Computed values

PET-MAD-S 1.6 (machine-learned potential) gives nitrogen incorporated on the sulfur sublattice in ordered YTe0.5S0.5 (P63/mmc) (site fraction 1/8) a ΔE_sub of 1.22 eV.
SG4 predicts that SnTe2 (tin ditelluride) (P-3m1) has an electronic density of states near the Fermi level (within about 0.4 eV) of 0.557 states/eV per atom.
r²SCAN predicts that a (110)-oriented RhZnSb surface (F-43m) (thickness t = 12.8 Å) has a vacuum work function of 4.60 eV.
GGA-PBEsol gives PtBiS (P213) a minimum optical phonon frequency ω_min at the Γ point (imaginary modes negative) of 52.27 cm^-1.
GGA-PBEsol gives chlorine incorporated on the oxygen sublattice in Ba2OsBiO6 (R-3) (site fraction 1/18) (remark: not the ground state) a ΔE_sub of 1.93 eV.
r²SCAN gives Hf9InGa26 (I-4m2) a lattice parameter a of 11.61 Å and a c of 9.078 Å.
GGA-PBEsol predicts that a neutral antimony-on-scandium antisite defect (site 1 of 2) in a sheet of Sc2Bi2Sb2Te9 (supercell size: 30 atoms, reference: pure elements) has a defect formation energy of 2.78 eV.
HSE predicts that PdNi4Cu4 (I4/mmm) has a magnetic moment of 0.30 μB per atom.
MS1 predicts that a neutral silicon-on-palladium antisite defect (11-fold site) in BaPd6Si4 (P-6m2) (supercell size: 33 atoms, reference: pure elements) (remark: doubtful: it includes the strain energy of another functional's geometry) has a defect formation energy of 2.49 eV.
r²SCAN+rVV10 predicts that the (110) surface of ScFeAl2 (P4/mmm) (4.1 Å film) has a vacuum work function of 3.74 eV.
r²SCAN predicts that Bi substituting for Te (next to 2 Ac, 3 Na and 1 Sb) in Na2AcSbTe4 (P2/m) (1 in 16) has a lattice parameter a of 7.968 Å, a c of 8.003 Å and an average of the 6 shortest interatomic distances from the doping site of 3.327 Å.
AM05 predicts that nickel incorporated on the iron sublattice (8-fold site) in Fe5Al6 (C2/m) (site fraction 1/15) (remark: doubtful: it includes the strain energy of another functional's geometry) has a ΔE_sub of -0.97 eV.